zinc-blende SiGe in F-43m, P on Ge's site next to a vacancy of Si, an ordered alloy, net spin 1 μB at charge 0 and 2 μB at charge -1
functional: DD-r²SCAN
remark: the spin is unsure; from an extrapolated curve; such barriers missed their lab check, and real ones can be far lower
classical barrier for electron capture at charge state 0 (configuration-coordinate diagram): 0.72 eV

wurtzite AlN, complex formed by Mg incorporated on the Al sublattice and H at an interstitial site (Mg(Al)–H(i)), net spin 1 μB at charge -1 and 0 μB at charge -2
functional: HISS
remark: one charge is never the lowest (negative U); the pair isn't bound at some charges; such barriers missed their lab check, and real ones can be far lower
classical barrier for electron capture at charge state -1 (configuration-coordinate diagram): 0.39 eV
Marcus activation energy for electron capture by the defect in charge state -1: 0.51 eV
hole capture barrier from Marcus theory (initial charge state -2): 0.49 eV

ordered Hf0.5Zr0.5O2 in Pc, N incorporated on the O sublattice (NO), on the O site with 2 Hf + 1 Zr neighbours at a mean 2.11 Å, net spin 1 μB at charge +2 and 0 μB at charge +1, in a metastable form at charge +1
functional: DD-r²SCAN
remark: the host also self-traps holes; such barriers missed their lab check, and real ones can be far lower
classical h⁺ capture barrier (CCD curve crossing, q_initial = +1): 0.33 eV
hole capture barrier from Marcus theory (initial charge state +1): 0.33 eV

hexagonal La2O3, C incorporated on the La sublattice (CLa), net spin 1 μB at charge +2 and 0 μB at charge +1
functional: HISS
remark: the same atoms are lower as another defect; the host also self-traps holes; such barriers missed their lab check, and real ones can be far lower
classical h⁺ capture barrier (CCD curve crossing, q_initial = +1): 0.01 eV
hole capture barrier from Marcus theory (initial charge state +1): 0.01 eV

alpha-quartz SiO2 in P3221, N on O's site next to interstitial H, net spin 1 μB at charge +1 and 0 μB at charge 0
functional: DD-r²SCAN
remark: such barriers missed their lab check, and real ones can be far lower
classical h⁺ capture barrier (CCD curve crossing, q_initial = 0): 0.45 eV
hole capture barrier from Marcus theory (initial charge state 0): 0.35 eV

tetragonal TiSrO3, vanadium incorporated on the Ti sublattice, net spin 1 μB at charge 0 and 2 μB at charge -1
functional: DD-r²SCAN
remark: depends on the cell's size; may include a distortion of the host itself; such barriers missed their lab check, and real ones can be far lower
classical barrier for electron capture at charge state 0 (configuration-coordinate diagram): 0.00 eV
Marcus activation energy for electron capture by the defect in charge state 0: 0.00 eV
classical h⁺ capture barrier (CCD curve crossing, q_initial = -1): 1.22 eV
hole capture barrier from Marcus theory (initial charge state -1): 0.59 eV

c-Si, complex formed by an As substitutional and a Sb substitutional (AsSi–SbSi), net spin 0 μB at charge +2 and 1 μB at charge +1
functional: DFT (r2SCAN)
remark: the pair isn't bound at some charges; from an extrapolated curve; such barriers missed their lab check, and real ones can be far lower
classical barrier for electron capture at charge state +2 (configuration-coordinate diagram): 1.51 eV

m-HfO2, complex formed by W incorporated on the Hf sublattice and an O vacancy (WHf–VO), on the O site with 3 Hf neighbours at a mean 2.08 Å, net spin 1 μB at charge +3 and 2 μB at charge +2
functional: DFT (r2SCAN)
remark: the spin is unsure; the pair isn't bound at some charges; such barriers missed their lab check, and real ones can be far lower
classical barrier for electron capture at charge state +3 (configuration-coordinate diagram): 0.62 eV
Marcus activation energy for electron capture by the defect in charge state +3: 0.51 eV

bixbyite In2O3, Hg incorporated on the In sublattice (HgIn), on the In site with 6 O neighbours at a mean 2.19 Å, net spin 0 μB at charge +1 and 1 μB at charge 0
functional: DFT (r2SCAN)
remark: the host also self-traps holes; such barriers missed their lab check, and real ones can be far lower
classical h⁺ capture barrier (CCD curve crossing, q_initial = 0): 0.02 eV
hole capture barrier from Marcus theory (initial charge state 0): 0.03 eV

alpha-Al2O3 in R-3c, W on Al's site, net spin 2 μB at charge -1 and 1 μB at charge -2
functional: DFT (r2SCAN)
remark: one charge is never the lowest (negative U); one charge would lose its carrier to a band; the carrier changes its orbital on the way; a lower state was found; from an extrapolated curve; such barriers missed their lab check, and real ones can be far lower
classical barrier for electron capture at charge state -1 (configuration-coordinate diagram): 0.63 eV
Marcus activation energy for electron capture by the defect in charge state -1: 0.53 eV

monoclinic ZrO2, As incorporated on the O sublattice (AsO), on the O site with 3 Zr neighbours at a mean 2.09 Å, net spin 1 μB at charge +6 and 0 μB at charge +5, in a metastable form at charge +6
functional: HISS
remark: it has rearranged away from the named sites; one charge is never the lowest (negative U); an unsure charge correction; the host also self-traps holes; such barriers missed their lab check, and real ones can be far lower
classical h⁺ capture barrier (CCD curve crossing, q_initial = +5): 0.15 eV
hole capture barrier from Marcus theory (initial charge state +5): 0.15 eV

alpha-quartz GeO2, Ge vacancy (VGe), net spin 1 μB at charge -1 and 0 μB at charge -2, in a metastable form at charge -1
functional: HISS
remark: one charge is never the lowest (negative U); the carrier changes its orbital on the way; one vibration describes it poorly; such barriers missed their lab check, and real ones can be far lower
classical barrier for electron capture at charge state -1 (configuration-coordinate diagram): 0.29 eV
Marcus activation energy for electron capture by the defect in charge state -1: 0.03 eV
hole capture barrier from Marcus theory (initial charge state -2): 0.56 eV

rutile TiO2, Au incorporated on the Ti sublattice (AuTi), net spin 1 μB at charge -2 and 0 μB at charge -3, in a metastable form at charge -2
functional: hybrid DFT (HSE06)
remark: depends on the cell's size; the host also self-traps holes; a lower state was found; from an extrapolated curve; such barriers missed their lab check, and real ones can be far lower
classical h⁺ capture barrier (CCD curve crossing, q_initial = -3): 2.16 eV

β-Ga2O3 in C2/m, C on O's site next to a vacancy of O, on the O site with 3 Ga neighbours at a mean 1.91 Å and the O site with 4 Ga neighbours at a mean 2.01 Å, net spin 0 μB at charge 0 and 1 μB at charge -1
functional: hybrid DFT (HSE06)
remark: one charge is never the lowest (negative U); one vibration describes it poorly; such barriers missed their lab check, and real ones can be far lower
classical barrier for electron capture at charge state 0 (configuration-coordinate diagram): 0.54 eV

zinc-blende GaAs in F-43m, Ag incorporated on the Ga sublattice (AgGa), net spin 1 μB at charge -1 and 0 μB at charge -2
functional: hybrid DFT (HSE06)
remark: such barriers missed their lab check, and real ones can be far lower
classical barrier for electron capture at charge state -1 (configuration-coordinate diagram): 0.84 eV
Marcus activation energy for electron capture by the defect in charge state -1: 1.02 eV
hole capture barrier from Marcus theory (initial charge state -2): 0.51 eV

ZB InP, In on the P site (InP), net spin 0 μB at charge +4 and 1 μB at charge +3
functional: HISS
remark: one charge is never the lowest (negative U); the carrier changes its orbital on the way; from an extrapolated curve; such barriers missed their lab check, and real ones can be far lower
classical barrier for electron capture at charge state +4 (configuration-coordinate diagram): 0.22 eV

wurtzite GaN in P63mc, As on N's site next to B on Ga's site, net spin 1 μB at charge +1 and 0 μB at charge 0
functional: HISS
remark: from an extrapolated curve; such barriers missed their lab check, and real ones can be far lower
classical h⁺ capture barrier (CCD curve crossing, q_initial = 0): 0.02 eV

C-type Y2O3, F incorporated on the O sublattice (FO), net spin 1 μB at charge 0 and 0 μB at charge -1, in a metastable form at charge -1
functional: hybrid DFT (HSE06)
remark: a lower electronic state was found; such barriers missed their lab check, and real ones can be far lower
classical barrier for electron capture at charge state 0 (configuration-coordinate diagram): 0.14 eV
Marcus activation energy for electron capture by the defect in charge state 0: 0.14 eV

zinc-blende CdTe in F-43m, Au on Cd's site, net spin 1 μB at charge 0 and 0 μB at charge -1
functional: DFT (r2SCAN)
remark: such barriers missed their lab check, and real ones can be far lower
classical barrier for electron capture at charge state 0 (configuration-coordinate diagram): 1.05 eV
Marcus activation energy for electron capture by the defect in charge state 0: 1.69 eV
hole capture barrier from Marcus theory (initial charge state -1): 0.07 eV

zinc-blende GaP in F-43m, Ti on Ga's site, net spin 1 μB at charge 0 and 2 μB at charge -1
functional: DD-r²SCAN
remark: such barriers missed their lab check, and real ones can be far lower
classical barrier for electron capture at charge state 0 (configuration-coordinate diagram): 1.52 eV
Marcus activation energy for electron capture by the defect in charge state 0: 1.39 eV

diamond-cubic Ge, complex formed by an In substitutional and an In substitutional (InGe–InGe), net spin 1 μB at charge -1 and 0 μB at charge -2
functional: hybrid DFT (HSE06)
remark: the pair isn't bound at some charges; from an extrapolated curve; such barriers missed their lab check, and real ones can be far lower
classical h⁺ capture barrier (CCD curve crossing, q_initial = -2): 0.50 eV

zinc-blende ZnS in F-43m, Au incorporated on the Zn sublattice (AuZn), net spin 1 μB at charge 0 and 0 μB at charge -1
functional: DFT (r2SCAN)
remark: from an extrapolated curve; such barriers missed their lab check, and real ones can be far lower
classical h⁺ capture barrier (CCD curve crossing, q_initial = -1): 0.33 eV

4H-SiC in P63mc, complex formed by B incorporated on the Si sublattice and Mg incorporated on the Si sublattice (BSi–MgSi), on the quasi-cubic site of Si and the quasi-cubic site of Si, net spin 1 μB at charge -2 and 0 μB at charge -3, in a metastable form at charge -3
functional: HISS
remark: the pair isn't bound at some charges; such barriers missed their lab check, and real ones can be far lower
classical barrier for electron capture at charge state -2 (configuration-coordinate diagram): 0.25 eV
Marcus activation energy for electron capture by the defect in charge state -2: 0.26 eV
hole capture barrier from Marcus theory (initial charge state -3): 1.98 eV

ZnGaInO4 in P2/m, complex formed by W incorporated on the In sublattice and Zn on the Ga site (WIn–ZnGa), with its cations ordered, on the In site with 6 O neighbours at a mean 2.19 Å, net spin 1 μB at charge +1 and 2 μB at charge 0, in a metastable form at charge +1
functional: HISS
remark: such barriers missed their lab check, and real ones can be far lower
classical barrier for electron capture at charge state +1 (configuration-coordinate diagram): 0.03 eV
Marcus activation energy for electron capture by the defect in charge state +1: 0.03 eV
hole capture barrier from Marcus theory (initial charge state 0): 1.19 eV